DFT results

transition-state theory on r²SCAN+rVV10 run on amorphous SiO2 with 4.1 OH per nm², reaction Ru(C6H6)(chd) → Ru(C6H6)* + chd (Ru(C6H6)(chd) = (benzene)(1,3-cyclohexadiene)ruthenium) at a full inhibitor layer of bis(dimethylamino)dimethylsilane (bound by SiMe2(NMe2)2 + H* → SiC4H12N* + C2H7N; 2.1 per nm²), 1.45 nm² cell, gas at 10 Pa (remark: not checked against measurements; from a constrained structure, not a true saddle; includes a rearrangement of the surface; one patch of a glass that a learned potential made; the constraint may raise the top; the products lie above the transition state; the slab has a lower form; with estimated vibrations) finished: log10 of the forward prefactor in s⁻¹ at 250 °C, with the adsorbed state as the initial state = 12.8, log10 of the rate constant from the adsorbed state in s⁻¹ at 250 °C = -21.3
transition-state theory on r²SCAN+rVV10 run on bare ruthenium(0001), reaction Hf(NEtMe)4 → Hf(NEtMe)3* + NEtMe* (Hf(NEtMe)4 = tetrakis(ethylmethylamido)hafnium) at a full inhibitor layer of butanal (bound by butanal → C4H7O* + ½ H2; 3.8 per nm²), less one molecule per cell,, A = 1.57 nm², P = 10 Pa (remark: not checked against measurements; with estimated vibrations) finished: log10 of the forward prefactor in s⁻¹ at 250 °C, with the adsorbed state as the initial state = 9.7, log10 of the rate constant from the adsorbed state in s⁻¹ at 250 °C = -2.4
transition-state theory on r²SCAN+rVV10 run on bare tungsten(110), reaction [C8H20NSi]* + HfCp(NMe2)3 → NMe2* + [C8H20NSi]Hf(C5H5)(NMe2)2* (HfCp(NMe2)3 = (cyclopentadienyl)tris(dimethylamido)hafnium) at a full inhibitor layer of butyl(dimethylamino)dimethylsilane (bound by SiMe2(nBu)(NMe2) → SiC8H20N* + ½ H2; 2.0 per nm²), less one molecule per cell,, A = 1.48 nm², P = 10 Pa (remark: not checked against measurements; with estimated vibrations) finished: log10 of the forward prefactor in s⁻¹ at 250 °C, with the adsorbed state as the initial state = 8.2, log10 of the rate constant from the adsorbed state in s⁻¹ at 250 °C = -14.4
transition-state theory on r²SCAN+rVV10 run on NH2/NH-terminated amorphous Si3N4 (4.3 NH2/nm², 4.3 NH/nm²), reaction N-[C4H8O]* + HfCp(NMe2)3 → N-Hf(C5H5)(NMe2)2* + [C4H8O]NMe2* (HfCp(NMe2)3 = (cyclopentadienyl)tris(dimethylamido)hafnium) at a full inhibitor layer of butanal (bound by butanal → C4H8O*; 0.9 per nm²), A = 1.16 nm², P = 10 Pa (remark: not checked against measurements; a structure isn't fully relaxed; from a constrained structure, not a true saddle; its edge-sharing tetrahedra may be unusually reactive; one patch of a glass that a learned potential made; the slab has a lower form; with estimated vibrations) finished: log10 of the forward prefactor in s⁻¹ at 250 °C, with the adsorbed state as the initial state = 11.1, log10 of the rate constant from the adsorbed state in s⁻¹ at 250 °C = -43.2
transition-state theory on r²SCAN+rVV10 run on a-HfO2 with a surface OH coverage of 6.7 per nm², reaction O-H* + HfCp2Cl2 → O-Hf(C5H5)2Cl* + HCl (HfCp2Cl2 = dichlorobis(cyclopentadienyl)hafnium) at a full inhibitor layer of acetylacetone (enol) (bound by Hacac + OH* → C5H7O2* + H2O; 3.3 per nm²), A = 1.19 nm², P = 10 Pa (remark: not checked against measurements; from a constrained structure, not a true saddle; one patch of a glass that a learned potential made; with estimated vibrations) finished: log10 of the forward prefactor in s⁻¹ at 250 °C, with the adsorbed state as the initial state = 13.4, log10 of the rate constant from the adsorbed state in s⁻¹ at 250 °C = -19.9